Calculations on WReS₂Se₂ [P3m1] with PBE yield an electronic density of states near the Fermi level (within about 0.2 eV) of 0.490 states/eV per atom. With r2SCAN, we obtain for IrPdGeSi [Pm] (+2.4% biaxial strain in the (100) plane) an electronic density of states near the Fermi level (within about 0.2 eV) of 0.149 states/eV per atom. Calculations on InB₄Sb₅ [R3m] with rev-vdW-DF2 (remark: doubtful) yield an electronic density of states near the Fermi level (within about 0.2 eV) of 0.253 states/eV per atom. With r2SCAN, we obtain for TiCrC₂ [R-3m] (+1.6% biaxial strain in the (11-20) plane, other dimensions held) an electronic density of states near the Fermi level (within about 0.2 eV) of 0.453 states/eV per atom and a Fermi velocity averaged over the Fermi surface of 3.036 10⁵ m/s. Calculations on β-divanadium nitride [P-31m] (+0.5% uniaxial strain along [11-20]) with PBEsol yield an electronic density of states near the Fermi level (within about 0.2 eV) of 0.552 states/eV per atom, an E_strained − E_unstrained of 0.285 meV atom⁻¹ and a uniaxial stress (tension positive) of 1.858 GPa. With PBE, we obtain for SnVSeTe₃ [P3m1] an electronic density of states near the Fermi level (within about 0.2 eV) of 0.424 states/eV per atom, a spin polarization near E_F of -2.80 % and a highest spin magnetic moment among all atomic sites of 1.456 μ_B. With r2SCAN, we obtain for Y2MnCoO6 [P-6m2] (+1% biaxial strain in the (11-20) plane) (remark: not the ground state) an electronic density of states near the Fermi level (within about 0.2 eV) of 0.313 states/eV per atom, a spin polarization near E_F of -68.32 % and a highest spin magnetic moment among all atomic sites of 3.164 μ_B. With LDA, we obtain for ordered Zr₀.₅Hf₀.₅N [Pmmn] (-0.75% uniaxial strain along [010]) an electronic density of states near the Fermi level (within about 0.2 eV) of 0.262 states/eV per atom. With WC, we obtain for Heusler Ru₂FeSi an electronic density of states near the Fermi level (within about 0.2 eV) of 0.725 states/eV per atom, a Fermi velocity averaged over the Fermi surface of 3.152 10⁵ m/s, a spin polarization near E_F of 38.12 % and a highest spin magnetic moment among all atomic sites of 2.847 μ_B. Experimentally, it has an ordered moment of 3.7 μB (Heusler, L21/B2, for Fe, 4.2 K). With PW91, we obtain for WFeZn₂ [P4/mmm] an electronic density of states near the Fermi level (within about 0.2 eV) of 0.484 states/eV per atom, a Fermi velocity averaged over the Fermi surface of 4.637 10⁵ m/s, a spin polarization near E_F of -2.22 % and a highest spin magnetic moment among all atomic sites of 2.451 μ_B. Calculations on AgMnO₂ [P6₃/mmc] with LDA+U yield an electronic density of states near the Fermi level (within about 0.2 eV) of 0.418 states/eV per atom, a spin polarization near E_F of 100 % and a highest spin magnetic moment among all atomic sites of 3.978 μ_B. Calculations on Zr2AsN2 [I4/mmm] (at 2 GPa) with LDA yield an electronic density of states near the Fermi level (within about 0.2 eV) of 0.342 states/eV per atom. Calculations on WSiC₂ [P6₃mc] (-4.5% uniaxial strain along [0001], other dimensions held) with PBEsol yield an electronic density of states near the Fermi level (within about 0.2 eV) of 0.466 states/eV per atom. With PBEsol, we obtain for TiCoAg2Al2 [Amm2] an electronic density of states near the Fermi level (within about 0.2 eV) of 0.613 states/eV per atom. Calculations on SiGe2C [P-4m2] (+1.5% uniaxial strain along [100], other dimensions held) with GFN1-xTB (tight binding) yield an electronic density of states near the Fermi level (within about 0.2 eV) of 0.093 states/eV per atom, an E_strained − E_unstrained of 1.899 meV atom⁻¹ and a uniaxial stress (tension positive) of 2.237 GPa. With PBE, we obtain for a nanosheet of vanadium(IV) selenide (on the lattice of VS2) an electronic density of states near the Fermi level (within about 0.2 eV) of 0.738 states/eV per atom. Calculations on niobium(III) nitride [P6₃mc] with PBEsol yield an electronic density of states near the Fermi level (within about 0.2 eV) of 0.300 states/eV per atom and a Fermi velocity averaged over the Fermi surface of 3.266 10⁵ m/s. Calculations on TiW₃C₂N₂ [P3m1] (+1.6% uniaxial strain along [1-100], other dimensions held) with PBEsol yield an electronic density of states near the Fermi level (within about 0.2 eV) of 0.363 states/eV per atom, an E_strained − E_unstrained of 4.649 meV atom⁻¹ and a uniaxial stress (tension positive) of 10.09 GPa. Calculations on Fe₅Co₄Mn [P4/mmm] with PBEsol (remark: doubtful) yield an electronic density of states near the Fermi level (within about 0.2 eV) of 0.896 states/eV per atom and a spin polarization near E_F of -17.69 %. With PBEsol, we obtain for MnFeCoNi₅ [Pmm2] (+3.6% biaxial strain in the (001) plane) an electronic density of states near the Fermi level (within about 0.2 eV) of 0.826 states/eV per atom, a spin polarization near E_F of -20.09 %, a highest spin magnetic moment among all atomic sites of 3.165 μ_B, an E_strained − E_unstrained of 19.38 meV atom⁻¹ and a direction-averaged in-plane stress σ_ip (positive for tension) of 7.131 GPa. With PBEsol, we obtain for ThCr2Si2-type BaRu₂As₂ [I4/mmm] an electronic density of states near the Fermi level (within about 0.2 eV) of 0.342 states/eV per atom, a free-carrier plasma energy averaged over all directions of 3.023 eV, an ab-plane unscreened plasma frequency of 3.197 eV, an ω_p ∥ c of 2.641 eV, an orientationally averaged ρλ figure of merit of 26.24 10⁻¹⁶ Ω m² and a product of resistivity and electron mean free path in the ab plane of 24.40 10⁻¹⁶ Ω m². Calculations on Cu₃GeO₄ [Cm] with r2SCAN+rVV10 yield an electronic density of states near the Fermi level (within about 0.2 eV) of 0.477 states/eV per atom. With PBE, we obtain for LaPdIn₂ [Cmmm] an electronic density of states near the Fermi level (within about 0.2 eV) of 0.569 states/eV per atom. With PBE, we obtain for PdCo₂Si₆ [P-3m1] (-4.5% biaxial strain in the (10-10) plane) an electronic density of states near the Fermi level (within about 0.2 eV) of 0.246 states/eV per atom. With PBEsol, we obtain for Co₃Cu₃Sn₂ [Pmm2] (-2.25% uniaxial strain along [010], other dimensions held) an electronic density of states near the Fermi level (within about 0.2 eV) of 0.889 states/eV per atom, a spin polarization near E_F of -39.86 %, a highest spin magnetic moment among all atomic sites of 0.864 μ_B, an E_strained − E_unstrained of 5.562 meV atom⁻¹ and a uniaxial stress (tension positive) of -6.148 GPa. Calculations on CuZn [R-3m] (+1.5% biaxial strain in the (0001) plane) with PW91 yield an electronic density of states near the Fermi level (within about 0.2 eV) of 0.272 states/eV per atom. With r2SCAN+D3(BJ), we obtain for InLiSe [P4/mmm] an electronic density of states near the Fermi level (within about 0.2 eV) of 0.322 states/eV per atom and a Fermi velocity averaged over the Fermi surface of 7.228 10⁵ m/s. With PBEsol, we obtain for GeCSi6 [R3] (-3% biaxial strain in the (0001) plane) an electronic density of states near the Fermi level (within about 0.2 eV) of 0.164 states/eV per atom. Calculations on NaSb [P4/mmm] with AM05 (remark: doubtful) yield an electronic density of states near the Fermi level (within about 0.2 eV) of 0.366 states/eV per atom. Calculations on Ti₂InC MAX phase (+1.5% uniaxial strain along [11-20]) with PBEsol yield an electronic density of states near the Fermi level (within about 0.2 eV) of 0.311 states/eV per atom, an E_strained − E_unstrained of 2.706 meV atom⁻¹ and a uniaxial stress (tension positive) of 4.005 GPa. With PBE, we obtain for K₂ZrWS₆ [P4/mmm] an electronic density of states near the Fermi level (within about 0.2 eV) of 0.373 states/eV per atom. With PBE, we obtain for MnFe4Pd2Ni3 [P4mm] (+2.25% uniaxial strain along [100]) an electronic density of states near the Fermi level (within about 0.2 eV) of 0.833 states/eV per atom, a spin polarization near E_F of -59.93 %, a highest spin magnetic moment among all atomic sites of 3.551 μ_B, an E_strained − E_unstrained of 3.756 meV atom⁻¹ and a uniaxial stress (tension positive) of 3.982 GPa.